compound & space group & theory & remark & energy of formation [eV per atom] \\
\hline
lithium zinc carbide (LiZnC$_{12}$) & No. 191 & r2SCAN & doubtful: it relaxed to a cell whose proportions differ from the given one's by over 8% & -0.02 \\